First-principles data

| crystal | symmetry | system | theory | remark | isotropic hyperfine constant a of iron-57 [MHz] | b(⁵⁷Fe) in A∥ = a + 2b [MHz] |
|---|---|---|---|---|---|---|
| elemental silicon (Si) | - | interstitial iron atom (Fe_{i}), charge +1, spin 3/2, about C3v symmetry, nucleus: Fe with 10 Si at 2.42 to 2.80 Å, part of the defect and with the most spin | HSE06 | transition-metal guests' couplings missed their lab check; the orbital term is left out, and may be large | -14.5 | 2.27 |
| hafnium zirconate (HfZrO4) | Pc | iron dopant on a hafnium site (Fe_{Hf}), polar orthorhombic phase, Hf and Zr in alternate (001) planes, charge -1, spin 5/2, about C1 symmetry, nucleus: Fe with 6 O at 1.97 to 2.23 Å, part of the defect and with the most spin | HSE06 | transition-metal guests' couplings missed their lab check; the orbital term is left out, and may be large | -20.9 | -0.09 |